Computed values

intermediate in the aqueous oxidation of In(OH)2(H2O)-AsH2 (a cluster model of InAs) by H2O2 at the In-As bond, 3 further explicit waters, etchant at 1 mol/L, multistep oxidation; at this point: with the bond whole and no new group other than water on the metal after the oxidant has split by B3LYP-D4/C-PCM -> In-As bond distance (bond to the leaving group) 2.839 angstrom